Simulation summary

DFT (r2SCAN) predicts that Hg_Al in NbWAlC in P-3m1 (1/8 substitution) has a substitution energy of 1.24 eV.
hybrid DFT (HSE06) predicts that Ge_In in La6In2NO in Fm-3m (1/8 substitution) (remark: doubtful: it includes the strain energy of another functional's geometry) has a substitution energy of -0.03 eV.
DFT (r2SCAN) gives As substituting for Si (site 1 of 5) in Ge8Si5C3 in Cm (1 in 15) a substitution energy of 0.55 eV.
DFT-PBEsol predicts that B_C (next to 6 Nb) in Nb3WAl2C2 in P3m1 (1/8 substitution) has a substitution energy of 0.40 eV.